According to PBEsol ΔSCF on r²SCAN+rVV10 geometries, a surface Ge atom (bonded to H and 2 Ge, and to O of the adsorbate; level with the adsorbate-free surface's top heavy atom) beside reacted MoO2Cl2 (inserted into a surface Ge-Ge bond) on H–Ge(100)(2×1) with one Ge–H bond per dimer atom (adsorbate coverage of 0.78 per nm²) (remark: its lab check passed, but had no case like this; a 3p hole stands in for the 3d one; other products may be lower) has a core-level Ge 3d5/2 binding energy (from the vacuum level of the adsorbate-free surface, calibrated to one measured line) of 34.63 eV and a core-level Ge 3d5/2 binding-energy shift (relative to the substrate's own line) of 0.93 eV.